According to DD-PBE0 on HSE06 geometries, Be on C's site in 4H-SiC [P63mc] (4H polytype, charge -1, spin 1/2, on the quasi-cubic site of C, about Cs symmetry, nucleus: C with 4 Si at 1.86 to 1.90 Å, 3.19 Å from the atom with the most spin, mean of 2 alike) has an isotropic ¹³C hyperfine coupling a of 3.09 MHz, an axial ¹³C hyperfine coupling b (A∥ = a + 2b) of 1.83 MHz and a net spin on the atom (in its Voronoi cell) of 0.014 electrons.
According to DD-PBE0 on HSE06 geometries, Ge on C's site next to Mg on C's site in C [Fd-3m] (charge -1, spin 1/2, about Cs symmetry, nucleus: C with 4 C at 1.51 to 1.55 Å, 4.37 Å from the atom with the most spin, mean of 2 alike) has an isotropic ¹³C hyperfine coupling a of 15.7 MHz, an axial ¹³C hyperfine coupling b (A∥ = a + 2b) of 1.19 MHz and a net spin on the atom (in its Voronoi cell) of 0.013 electrons.